Calculations on a neutral Ni vacancy (site 3 of 3) in Ni5ZnAl2 (space group Cmmm) (32-atom cell, from the pure elements) with HSE06 hybrid DFT (remark: doubtful: it includes the strain energy of another functional's geometry) yield an energy of formation of 1.53 eV.